DFT results

We ran rev-vdW-DF2 on the band of the Ge-H stretch of GeH bonded to three Si (one mode per cell) at the reacting site before the step O-H* + SiMe3(NMe2) → O-SiMe3* + HNMe2 on Si0.5Ge0.5(100), with OH on each dimer's Si and H on its Ge, on alternate sides of the row (1.2 nm² cell) (remark: one random arrangement of the alloy) and found that its average length of the bonds undergoing the stretching vibration is 1.558 Å.

We ran DD-PBE0 on HSE06 geometries on the (Vac_O–N_O) defect complex in rock-salt magnesium oxide (charge 0, spin 1/2, about C2v symmetry, nucleus: Mg with 1 N at 2.04 Å and 4 O at 2.04 to 2.13 Å, 3.14 Å from the atom with the most spin, mean of 2 alike) (remark: the isotropic part lacks core polarization) and found that its ²⁵Mg Fermi contact term a_iso is -2.09 MHz and its anisotropic ²⁵Mg hyperfine coupling constant b (A∥ = a + 2b) is -1.08 MHz.

We ran r2SCAN on Nb diffusion via vacancies in hafnium carbide (HfC) (#225) (occupying the Hf lattice site, associated with a missing Hf atom) and found that its Bader charge of Nb in the lowest-energy configuration is 1.76 e, its local magnetic moment on Nb in the most stable configuration is 0 Bohr magnetons, its ΔV_rel (ground state) is -0.4 Å3 and its d_min(Nb-C) in the lowest-energy configuration is 2.09 Å.

When Ir diffusion via vacancies in nickel monosilicide (NiSi) (#62) (Ni-substitutional, in a pair with V_Ni, axes chosen so that c > a > b) is calculated with r2SCAN (remark: not checked against measurements), the Eb(solute–vacancy), with Eb > 0 for attraction is 0.13 eV.

When a surface N atom (bonded to 2 Si, and to C of the adsorbate; 0.2 Å below the adsorbate-free surface's top heavy atom; one of 3 alike) beside intact adsorbed W(CO)6 on β-Si3N4 (0001) surface without adsorbates (θ = 0.67 nm⁻²) is calculated with r²SCAN+rVV10 (remark: the surface is metastable, as it has a lower form), the shortest N-Si bond distance is 1.75 Å, the largest bonded N–Si distance is 1.81 Å and the N–C(ads) bond length is 1.40 Å.

When the gas-phase dissociation BMe3(NHMe2) → BMe3 + HNMe2 is calculated with PBE0-D3(BJ)//ωB97X-D3(BJ) (remark: not checked against measurements), the BDE(0 K) is 0.74 eV.

We ran r2SCAN on an In atom (bonded to 6 O at 2.04 to 2.44 Å) in In-Ga-Zn oxide (amorphous, 3:2:1 metal atomic ratio) (undefected host, quenched structure no. 7) (remark: such values missed their lab check, which had only other elements; a learned potential made the glass) and found that its quadrupole coupling constant C_Q of ¹¹⁵In is -324 MHz and its electric-field-gradient (EFG) asymmetry η is 0.39.

We ran r²SCAN+rVV10 on the band of the antisymmetric Mo-Cl stretch of Cl bonded to Mo (one mode per cell) at the reacting site before the step O-MoCl4* + H2S → O-MoCl3(SH)* + HCl (earlier: MoCl5 binds at O-H and loses Cl as HCl) on α-cristobalite SiO2(101) with 4.9 single silanols per nm² (1.6 nm² cell) and found that its average length of the bonds undergoing the stretching vibration is 2.246 Å and its Cartesian force constant of the bonded pair projected onto the bond axis is 14.7 eV/Å².

We ran r²SCAN+rVV10//rev-vdW-DF2 on CCHCHCHC adsorbed on Al/Ru-terminated RuAl(110) (remark: the same calculation in rev-vdW-DF2 missed its lab check; the slab's lower magnetic state isn't used) and found that its formation energy relative to CH4(g) and H2(g) is 5.21 eV.

We ran PBEsol on rescaled r²SCAN geometries on a self-supporting film (orientation (11-20), thickness 0.84 nm) of Pd2Al3 (#164) (4-layer slab) (remark: this method missed its lab check on elements' work functions) and found that its work function is 4.73 eV.

When the (Li_i–N_O) defect complex in monoclinic hafnia (#14) (charge -1, spin 1/2, on the O site with 4 Hf at a mean 2.20 Å, about C1 symmetry, nucleus: Hf with 7 O at 2.04 to 2.26 Å, 5.76 Å from the atom with the most spin) is calculated with HSE06 (remark: hardly checked against measurements for such a metal; this charge is never the stable one; the orbital term is left out, and may be large; the isotropic part lacks core polarization), the Hf-177 isotropic HFCC is 16.2 MHz and the ¹⁷⁷Hf dipolar HFC A_dip (A∥ = A_iso + 2A_dip) is -0.54 MHz.

We ran harmonic transition-state theory on RPBE//rev-vdW-DF2 on SiF4* → SiF3* + F* on the Si-terminated Mo5Si3(110) surface and found that its log10 of the forward rate coefficient in s⁻¹ at 200 °C is 0.4, its log10 of the forward rate coefficient in s⁻¹ at 300 °C is 2.4, its log10 of the forward rate coefficient in s⁻¹ at 400 °C is 3.8, its 300 °C reverse rate constant per site at unit coverages, log10(k/s⁻¹) is 2.3 and its common logarithm of the reaction probability per molecule striking the surface from the gas at 300 °C is -13.5.

When initially bare tetragonal SrTiO3(001), SrO-ended, after adsorbing 5.0 HF per nm² (1.21 nm² cell) is calculated with rev-vdW-DF2//r²SCAN+rVV10 (remark: a rebuilt layer, which a real surface needn't reach), the vacuum potential energy step change from the unmodified surface, relative to the deep-slab potential is 2.44 eV.

We ran HSE06 on substitutional N on the O site in amorphous In-Zn-O (In:Zn = 5:1) (at an O site with original In–O bond lengths of 2.05, 2.09 and 2.09 Å, EF at the CBM, referenced to ½N2 and ½O2) (remark: a learned potential made the glass; not checked against measurements, and a related check on crystals missed; a single hole may be bound too weakly; one site in one model; may include the glass's own relaxation) and found that its E_form, charge state 0 is 4.59 eV.

We ran HSE06 on r²SCAN geometries on BAs (F-43m) with 6.25% of the As atoms replaced by Ge (2.3×10²¹ cm⁻³) (periodic dopants in the neutral charge state, lattice vectors of the r2SCAN-relaxed undoped host, spin-orbit effects omitted) (remark: not checked against measurements) and found that its impurity scattering potential for holes (rms matrix element times cell volume) at q = 0.93 Å⁻¹ and 0.52 eV from the valence band edge is 83 eV Å³.

We ran r2SCAN on an O atom (bonded to 4 Zn; 3.30 Å from the defect) at interstitial H (charge -1; as a hydroxyl; nearest metals Zn at 2.6 Å, Zn at 2.6 Å, Zn at 2.6 Å, Ga at 2.7 Å and Zn at 2.7 Å) in In-Ga-Zn oxide (amorphous, 1:3:6 metal atomic ratio) (remark: not checked against measurements; a learned potential made the glass; metals trap two of the electrons, and in HSE06 such forms are almost never as stable as charge +1; includes a lasting rearrangement of the glass; without the cell's charged background, about 0.2 eV higher per unit of positive charge; with the core hole its sign may differ) and found that its initial-state O 1s core-level shift (CLS) from the mean O binding energy in the defect-free film is -0.38 eV and its change in the atom's initial-state O 1s binding energy on introducing the defect is -0.65 eV.

We ran PBEsol on r²SCAN+rVV10 geometries on a free-standing (011) film of 8 cation layers cut from polar orthorhombic (Pca21) ZrO2 (polar axis c, with 1 × (3 O replaced by 2 N) on each face per 38 Å² cell) (remark: not checked against measurements; includes the effect of the field from its faces' net charge; the bare film is only metastable) and found that its substitution energy relative to the bare film per 3 O replaced with 2 N, with NH3 as reactant and H2O as product (negative if favourable) is 3.687 eV.

We ran RPBE ΔSCF on r²SCAN+rVV10 geometries on an O atom (in C5H7O2; bonded to C, and to 2 Rh of the surface) of the adsorbed product of the step Cu(acac)2 → Cu(acac)* + acac* on bare (111)-oriented rhodium surface (θ = 1.01 nm⁻²) (remark: not checked against measurements; the product may have lower forms) and found that its XPS chemical shift of O 1s vs. O bonded to 2 H in H2O(g) (adsorbate-free surface work function added) is -4.45 eV.

When an O atom (neighbours Zn at 1.93 Å (which has 4 O), Zn at 1.96 Å (4 O), Zn at 2.00 Å (4 O), In at 2.15 Å (5 O)) in amorphous In-Zn oxide (In:Zn = 1:5) (defect-free, quenched sample 3) is calculated with HSE06 ΔSCF on r²SCAN geometries (remark: not checked against measurements; a learned potential made the glass), the ΔEB(O 1s) with respect to the pristine-film O average is -0.07 eV.

When a single layer of Al2O3 adopting an α-In2Se3-type lattice (coherent P → −P switching at fixed lattice parameters, from the state with the 4-fold metal below and 6-fold above, s the all-atom path length) is calculated with r²SCAN+rVV10 (remark: not checked against measurements), the ΔV at s = 1.89 Å (vacuum above minus vacuum below) is 0.00 V.

We ran r²SCAN on HSE06 geometries on Zn on La's site in hexagonal La2O3 (P-3m1) (charge +1, spin 1, about Cs symmetry, nucleus: La with 7 O at 2.35 to 2.81 Å, 2.76 Å from the atom with the most spin, mean of 2 alike) (remark: a lower, rearranged state exists; the isotropic part lacks core polarization) and found that its isotropic HFCC for lanthanum-139 is -8.10 MHz and its anisotropic HF constant b of ¹³⁹La (defined by A∥ = a + 2b) is -0.66 MHz.

We ran r2SCAN on a near-interface V_Ga-H defect in an Al2O3/As-terminated In0.5Ga0.5As(001) stack (5.4 Å beneath the top (001) surface of In0.5Ga0.5As, As-terminated, in contact with Al2O3, interface 1) (remark: one site in one model; the defect moves or rebonds away from this site; not checked against measurements) and found that its Eb,H (positive if bound) w.r.t. interstitial H 9.1 Å into In0.5Ga0.5As at EF = EV(In0.5Ga0.5As) is 0.55 eV, its Eb (positive = bound) vs. H_i at 9.1 Å depth in In0.5Ga0.5As, EF = (EV + EC)/2 of In0.5Ga0.5As is 0.85 eV and its binding energy of H (positive for bound) referenced to the H interstitial 9.1 Å deep in In0.5Ga0.5As, EF at the conduction-band minimum of In0.5Ga0.5As is 1.23 eV.

We ran DD-PBE0 on hydrogen interstitial defect in a-In-W-O, In/W = 5/1 (N = 165 atoms, sample 1, EF − E_CBM = 0, with respect to ½H2) (remark: a learned potential made the glass; not checked against measurements; includes a lasting rearrangement of the glass) and found that its formation energy at the energetically preferred site for a hydroxyl beside a pair of trapped electrons, net charge -1 is -0.91 eV.

When Fe_i in zinc telluride (ZnTe) (#216) is calculated with r²SCAN+rVV10 with HSE06 band edges (remark: a lower state may be missing; the guest may have taken a host atom's site; such peaks were too low in GaN), the peak photon energy emitted if hole capture by the 0 charge state is radiative is 1.12 eV.

We ran RPBE//rev-vdW-DF2 on SiCl3F on Co/Si-terminated CoSi2(110) (remark: the same calculation in rev-vdW-DF2 missed its lab check) and found that its adsorption energy E_ads (negative = bound) is 0.23 eV and its formation energy (gas-phase reference states: HF, SiH4, HCl, H2) is -2.98 eV.

When the SiH3CH3* → CH3* + SiH3* step on Si-terminated NiSi2(111) already holding 1.7 PF3* per nm² (1.15 nm² surface supercell) is calculated with harmonic transition-state theory on optB88-vdW//rev-vdW-DF2 (remark: the same calculation in rev-vdW-DF2 missed its lab check on clean surfaces' barriers; an adsorbed state may be short-lived), the 300 °C reverse rate constant per site at unit coverages, log10(k/s⁻¹) is -10.5.

When the gas-phase dissociation BMe3(SMe2) → BMe3 + Me2S is calculated with PBE0-D3(BJ)//ωB97X-D3(BJ) (remark: not checked against measurements), the BDE(0 K) is 0.37 eV.

We ran RPBE//rev-vdW-DF2 on CHCCC on the Sc/Si-terminated ScSi(010) surface (c < a < b setting) (remark: the same calculation in rev-vdW-DF2 missed its lab check) and found that its formation energy relative to CH4(g) and H2(g) is 7.25 eV.

We ran r2SCAN on an O atom (bonded to 3 Ga; 2.93 Å from the defect) at an O vacancy holding two H (charge +2; as one H on metal and a hydroxyl; the missing O was bonded to 3 Ga; nearest metals Ga at 1.8 Å, Ga at 1.8 Å, Ga at 2.3 Å, Ga at 2.9 Å and Ga at 3.3 Å) in am-Ga2O3 (remark: such values missed their lab check; a learned potential made the glass) and found that its NQCC C_Q for ¹⁷O is 5.43 MHz and its electric-field-gradient (EFG) asymmetry η is 0.14.

We ran r2SCAN on the (N_Ge–C_Ge) defect complex in diamond-cubic germanium (at the measured lattice, charge -1, C3v symmetry, atom: the defect's N, with 3 Ge as neighbours) (remark: a nearby empty level may soften the modes too much; the cell may be too small) and found that its largest principal self-force constant with all other atoms frozen is 15.1 eV/Å², its second-largest eigenvalue of the single-atom Hessian (all other atoms frozen) is 15.1 eV/Å² and its on-site force constant along the softest direction (all other atoms fixed) is 2.83 eV/Å².

We ran PBE0-D3(BJ) on r²SCAN+rVV10 geometries on one HF molecule in As2Se3 in non-crystalline form (at the migration bottleneck of one glass model, centred 2.54 Å from the nearest atom before gas insertion, tightest contact 2.44 Å from guest H to host Se) (remark: not checked against measurements; a learned potential made the glass) and found that its Ea for permeation (highest transition state on the easiest route through the glass vs. the free gas) is 0.06 eV and its energy barrier for diffusion along the easiest path through the glass (highest point minus lowest-energy site) is 0.55 eV.

We ran ωB97M-V//ωB97X-D3(BJ) on the reactant complex of the gas-phase abstraction Ta(CH3O)5 + F → Ta(CH3O)4(HCHO) + HF (doublet) (remark: not checked against measurements) and found that its ΔH(298 K) relative to separated reactants is -231.5 kJ mol⁻¹.